{"compound": "Sr3FeN3", "space_group": "P6_3/m, No. 176", "method": "DFT (r2SCAN)", "remark": "metallic, and in good metals electrons carry most of the heat", "Pugh ratio (K/G)": 1.67, "longitudinal elastic wave velocity (v_l) [km s⁻¹]": 4.91, "S-wave velocity V_S [km s⁻¹]": 2.83, "mean sound speed [km s⁻¹]": 3.14, "Debye temperature T_D [K]": 351, "κ_L,min [W/m-K]": 0.83}
{"compound": "Ca2MgCu4Ga3", "space_group": "P-4m2", "method": "DFT (r2SCAN)", "remark": "metallic, and in good metals electrons carry most of the heat", "Pugh ratio (K/G)": 3.11, "longitudinal elastic wave velocity (v_l) [km s⁻¹]": 4.42, "S-wave velocity V_S [km s⁻¹]": 2.10, "mean sound speed [km s⁻¹]": 2.36, "Debye temperature T_D [K]": 268, "κ_L,min [W/m-K]": 0.70}
{"compound": "Zr5Co4Pt", "space_group": "P4/mmm, No. 123", "method": "DFT (r2SCAN)", "remark": "metallic, and in good metals electrons carry most of the heat", "Pugh ratio (K/G)": 2.63, "longitudinal elastic wave velocity (v_l) [km s⁻¹]": 4.91, "S-wave velocity V_S [km s⁻¹]": 2.47, "mean sound speed [km s⁻¹]": 2.77, "Debye temperature T_D [K]": 320, "κ_L,min [W/m-K]": 0.83}
{"compound": "Y12Co6Pd", "space_group": "Im-3, No. 204", "method": "DFT (r2SCAN)", "remark": "metallic, and in good metals electrons carry most of the heat", "Pugh ratio (K/G)": 2.65, "longitudinal elastic wave velocity (v_l) [km s⁻¹]": 3.72, "S-wave velocity V_S [km s⁻¹]": 1.87, "mean sound speed [km s⁻¹]": 2.09, "Debye temperature T_D [K]": 217, "κ_L,min [W/m-K]": 0.51}
{"compound": "Cu4Au5", "space_group": "I4/mmm, No. 139", "method": "DFT (r2SCAN)", "remark": "metallic, and in good metals electrons carry most of the heat", "Pugh ratio (K/G)": 5.47, "longitudinal elastic wave velocity (v_l) [km s⁻¹]": 3.57, "S-wave velocity V_S [km s⁻¹]": 1.37, "mean sound speed [km s⁻¹]": 1.55, "Debye temperature T_D [K]": 187, "κ_L,min [W/m-K]": 0.58}
{"compound": "C7H9NO2", "space_group": "P-1", "method": "r2SCAN+rVV10", "Pugh ratio (K/G)": 2.13, "longitudinal elastic wave velocity (v_l) [km s⁻¹]": 4.19, "S-wave velocity V_S [km s⁻¹]": 2.25, "mean sound speed [km s⁻¹]": 2.51, "Debye temperature T_D [K]": 372, "κ_L,min [W/m-K]": 1.2}
{"compound": "Cr3RhN", "space_group": "Pm-3m, No. 221", "method": "DFT (r2SCAN)", "remark": "metallic, and in good metals electrons carry most of the heat", "Pugh ratio (K/G)": 1.61, "longitudinal elastic wave velocity (v_l) [km s⁻¹]": 6.27, "S-wave velocity V_S [km s⁻¹]": 3.66, "mean sound speed [km s⁻¹]": 4.06, "Debye temperature T_D [K]": 526, "κ_L,min [W/m-K]": 1.4}
{"compound": "Ti2Mn2RhIrSi2", "space_group": "P-4m2, No. 115", "method": "DFT (r2SCAN)", "Pugh ratio (K/G)": 1.84, "longitudinal elastic wave velocity (v_l) [km s⁻¹]": 6.85, "S-wave velocity V_S [km s⁻¹]": 3.85, "mean sound speed [km s⁻¹]": 4.28, "Debye temperature T_D [K]": 547, "κ_L,min [W/m-K]": 1.5}
{"compound": "BaCa2F6", "space_group": "C2/m, No. 12", "method": "DFT (r2SCAN)", "Pugh ratio (K/G)": 2.86, "longitudinal elastic wave velocity (v_l) [km s⁻¹]": 4.32, "S-wave velocity V_S [km s⁻¹]": 2.11, "mean sound speed [km s⁻¹]": 2.37, "Debye temperature T_D [K]": 263, "κ_L,min [W/m-K]": 0.66}
{"compound": "ordered Mg2In2.5Ga0.5", "space_group": "P4/mmm, No. 123", "method": "DFT (r2SCAN)", "remark": "metallic, and in good metals electrons carry most of the heat", "Pugh ratio (K/G)": 2.61, "longitudinal elastic wave velocity (v_l) [km s⁻¹]": 3.65, "S-wave velocity V_S [km s⁻¹]": 1.84, "mean sound speed [km s⁻¹]": 2.06, "Debye temperature T_D [K]": 217, "κ_L,min [W/m-K]": 0.51}
{"compound": "DyMn4Al8", "space_group": "I4/mmm, No. 139", "method": "DFT (r2SCAN)", "remark": "metallic, and in good metals electrons carry most of the heat", "Pugh ratio (K/G)": 1.16, "longitudinal elastic wave velocity (v_l) [km s⁻¹]": 6.48, "S-wave velocity V_S [km s⁻¹]": 4.11, "mean sound speed [km s⁻¹]": 4.52, "Debye temperature T_D [K]": 540, "κ_L,min [W/m-K]": 1.3}
{"compound": "NiMn2Te4", "space_group": "Fd-3m, No. 227", "method": "DFT (r2SCAN)", "remark": "metallic, and in good metals electrons carry most of the heat", "Pugh ratio (K/G)": 2.47, "longitudinal elastic wave velocity (v_l) [km s⁻¹]": 3.53, "S-wave velocity V_S [km s⁻¹]": 1.81, "mean sound speed [km s⁻¹]": 2.03, "Debye temperature T_D [K]": 206, "κ_L,min [W/m-K]": 0.46}
{"compound": "WRu4Al3", "space_group": "I4/mmm", "method": "DFT (r2SCAN)", "remark": "metallic, and in good metals electrons carry most of the heat", "Pugh ratio (K/G)": 1.83, "longitudinal elastic wave velocity (v_l) [km s⁻¹]": 6.54, "S-wave velocity V_S [km s⁻¹]": 3.68, "mean sound speed [km s⁻¹]": 4.09, "Debye temperature T_D [K]": 509, "κ_L,min [W/m-K]": 1.4}
{"compound": "RbU(BO3)2", "space_group": "R-3, No. 148", "method": "r2SCAN+U", "Pugh ratio (K/G)": 1.90, "longitudinal elastic wave velocity (v_l) [km s⁻¹]": 3.85, "S-wave velocity V_S [km s⁻¹]": 2.14, "mean sound speed [km s⁻¹]": 2.39, "Debye temperature T_D [K]": 289, "κ_L,min [W/m-K]": 0.75}
{"compound": "lithium tellurate (Li2TeO4)", "space_group": "P4_122, No. 91", "method": "DFT (r2SCAN)", "Pugh ratio (K/G)": 1.63, "longitudinal elastic wave velocity (v_l) [km s⁻¹]": 5.50, "S-wave velocity V_S [km s⁻¹]": 3.20, "mean sound speed [km s⁻¹]": 3.55, "Debye temperature T_D [K]": 477, "κ_L,min [W/m-K]": 1.4}
{"compound": "Ba2SrHf2O7", "space_group": "I4/mmm, No. 139", "method": "DFT (r2SCAN)", "Pugh ratio (K/G)": 1.81, "longitudinal elastic wave velocity (v_l) [km s⁻¹]": 5.63, "S-wave velocity V_S [km s⁻¹]": 3.17, "mean sound speed [km s⁻¹]": 3.53, "Debye temperature T_D [K]": 421, "κ_L,min [W/m-K]": 1.1}
{"compound": "V2MoRh9", "space_group": "R3m, No. 160", "method": "DFT (r2SCAN)", "remark": "metallic, and in good metals electrons carry most of the heat", "Pugh ratio (K/G)": 1.91, "longitudinal elastic wave velocity (v_l) [km s⁻¹]": 6.50, "S-wave velocity V_S [km s⁻¹]": 3.61, "mean sound speed [km s⁻¹]": 4.02, "Debye temperature T_D [K]": 501, "κ_L,min [W/m-K]": 1.3}
{"compound": "NaLi3(NH2)4", "space_group": "I-4, No. 82", "method": "DFT (r2SCAN)", "Pugh ratio (K/G)": 2.28, "longitudinal elastic wave velocity (v_l) [km s⁻¹]": 5.36, "S-wave velocity V_S [km s⁻¹]": 2.82, "mean sound speed [km s⁻¹]": 3.15, "Debye temperature T_D [K]": 452, "κ_L,min [W/m-K]": 1.4}
{"compound": "indium monosulfide (InS)", "space_group": "P6_3/mmc, No. 194", "method": "r2SCAN+rVV10", "Pugh ratio (K/G)": 1.76, "longitudinal elastic wave velocity (v_l) [km s⁻¹]": 3.38, "S-wave velocity V_S [km s⁻¹]": 1.92, "mean sound speed [km s⁻¹]": 2.14, "Debye temperature T_D [K]": 214, "κ_L,min [W/m-K]": 0.46}
{"compound": "Ba2Mg2Sb2O", "space_group": "P6_3/mmc, No. 194", "method": "r2SCAN+rVV10", "Pugh ratio (K/G)": 1.56, "longitudinal elastic wave velocity (v_l) [km s⁻¹]": 4.15, "S-wave velocity V_S [km s⁻¹]": 2.44, "mean sound speed [km s⁻¹]": 2.70, "Debye temperature T_D [K]": 264, "κ_L,min [W/m-K]": 0.54}
{"compound": "Y2Cu3GaAl4", "space_group": "P-4m2, No. 115", "method": "DFT (r2SCAN)", "remark": "metallic, and in good metals electrons carry most of the heat", "Pugh ratio (K/G)": 2.00, "longitudinal elastic wave velocity (v_l) [km s⁻¹]": 5.58, "S-wave velocity V_S [km s⁻¹]": 3.06, "mean sound speed [km s⁻¹]": 3.41, "Debye temperature T_D [K]": 391, "κ_L,min [W/m-K]": 0.97}
{"compound": "Y2Ni4ZnP3", "space_group": "P-4m2", "method": "DFT (r2SCAN)", "remark": "metallic, and in good metals electrons carry most of the heat", "Pugh ratio (K/G)": 2.19, "longitudinal elastic wave velocity (v_l) [km s⁻¹]": 6.09, "S-wave velocity V_S [km s⁻¹]": 3.25, "mean sound speed [km s⁻¹]": 3.63, "Debye temperature T_D [K]": 445, "κ_L,min [W/m-K]": 1.2}
{"compound": "C15H15Br2Cu2N3O3", "space_group": "P-1, No. 2", "method": "r2SCAN+rVV10", "Pugh ratio (K/G)": 2.00, "longitudinal elastic wave velocity (v_l) [km s⁻¹]": 3.38, "S-wave velocity V_S [km s⁻¹]": 1.85, "mean sound speed [km s⁻¹]": 2.07, "Debye temperature T_D [K]": 284, "κ_L,min [W/m-K]": 0.84}
{"compound": "LaZnGa", "space_group": "P6_3/mmc, No. 194", "method": "DFT (r2SCAN)", "remark": "metallic, and in good metals electrons carry most of the heat", "Pugh ratio (K/G)": 1.42, "longitudinal elastic wave velocity (v_l) [km s⁻¹]": 4.44, "S-wave velocity V_S [km s⁻¹]": 2.67, "mean sound speed [km s⁻¹]": 2.96, "Debye temperature T_D [K]": 308, "κ_L,min [W/m-K]": 0.66}
{"compound": "HgIn4Te2Se", "space_group": "P2/m, No. 10", "method": "r2SCAN+rVV10", "remark": "metallic, and in good metals electrons carry most of the heat", "Pugh ratio (K/G)": 2.98, "longitudinal elastic wave velocity (v_l) [km s⁻¹]": 2.97, "S-wave velocity V_S [km s⁻¹]": 1.43, "mean sound speed [km s⁻¹]": 1.61, "Debye temperature T_D [K]": 158, "κ_L,min [W/m-K]": 0.36}
{"compound": "Cr2RuC", "space_group": "R3m", "method": "DFT (r2SCAN)", "remark": "metallic, and in good metals electrons carry most of the heat", "Pugh ratio (K/G)": 1.61, "longitudinal elastic wave velocity (v_l) [km s⁻¹]": 7.00, "S-wave velocity V_S [km s⁻¹]": 4.08, "mean sound speed [km s⁻¹]": 4.53, "Debye temperature T_D [K]": 611, "κ_L,min [W/m-K]": 1.7}
{"compound": "SnPO3F", "space_group": "P21/c", "method": "r2SCAN+rVV10", "Pugh ratio (K/G)": 1.22, "longitudinal elastic wave velocity (v_l) [km s⁻¹]": 3.62, "S-wave velocity V_S [km s⁻¹]": 2.26, "mean sound speed [km s⁻¹]": 2.49, "Debye temperature T_D [K]": 305, "κ_L,min [W/m-K]": 0.76}
{"compound": "Sr2PdCuAs4", "space_group": "Amm2", "method": "DFT (r2SCAN)", "remark": "metallic, and in good metals electrons carry most of the heat", "Pugh ratio (K/G)": 2.58, "longitudinal elastic wave velocity (v_l) [km s⁻¹]": 4.22, "S-wave velocity V_S [km s⁻¹]": 2.13, "mean sound speed [km s⁻¹]": 2.39, "Debye temperature T_D [K]": 256, "κ_L,min [W/m-K]": 0.61}
{"compound": "MnTi4S8", "space_group": "C2/m, No. 12", "method": "DFT (r2SCAN)", "Pugh ratio (K/G)": 1.32, "longitudinal elastic wave velocity (v_l) [km s⁻¹]": 5.55, "S-wave velocity V_S [km s⁻¹]": 3.41, "mean sound speed [km s⁻¹]": 3.76, "Debye temperature T_D [K]": 422, "κ_L,min [W/m-K]": 0.98}
{"compound": "W2Pd3Pt4", "space_group": "C2/m", "method": "DFT (r2SCAN)", "remark": "metallic, and in good metals electrons carry most of the heat", "Pugh ratio (K/G)": 2.38, "longitudinal elastic wave velocity (v_l) [km s⁻¹]": 4.87, "S-wave velocity V_S [km s⁻¹]": 2.53, "mean sound speed [km s⁻¹]": 2.83, "Debye temperature T_D [K]": 342, "κ_L,min [W/m-K]": 0.91}
{"compound": "HfMoIr6", "space_group": "P4/mmm, No. 123", "method": "DFT (r2SCAN)", "remark": "metallic, and in good metals electrons carry most of the heat", "Pugh ratio (K/G)": 1.54, "longitudinal elastic wave velocity (v_l) [km s⁻¹]": 5.55, "S-wave velocity V_S [km s⁻¹]": 3.28, "mean sound speed [km s⁻¹]": 3.63, "Debye temperature T_D [K]": 439, "κ_L,min [W/m-K]": 1.1}
{"compound": "Sr2YFe3O8", "space_group": "P4/mmm", "method": "r2SCAN+U", "Pugh ratio (K/G)": 2.03, "longitudinal elastic wave velocity (v_l) [km s⁻¹]": 6.82, "S-wave velocity V_S [km s⁻¹]": 3.72, "mean sound speed [km s⁻¹]": 4.15, "Debye temperature T_D [K]": 532, "κ_L,min [W/m-K]": 1.5}